CoHfS3Tl (P21/m); r²SCAN; shortest Co–S bond length 2.28 Å; shortest Hf–S bond length 2.48 Å; shortest Tl–S bond length 3.15 Å
Mo8TaV2 (C2/m); r²SCAN; shortest V–Mo bond length 2.66 Å; NN Mo–Mo separation 2.67 Å; shortest Ta–Mo bond length 2.73 Å
FeAu8 (I4/mmm); r²SCAN; shortest Fe–Au bond length 2.83 Å; NN Au–Au separation 2.84 Å
CuPdSb2Sr (I-4m2); r²SCAN; shortest Cu–Sb bond length 2.65 Å; shortest Pd–Sb bond length 2.65 Å; shortest Sr–Sb bond length 3.53 Å